First-principles data

Ta2PdN3Br3 (#8) was studied in PBE0@PBE, where its calculated bandgap energy equals 2.1 eV.
Within HSE06, the (010) surface plane of Ge3STe2 (#8) (4.0 Å thick) is found to have a calculated bandgap energy of 1.2 eV.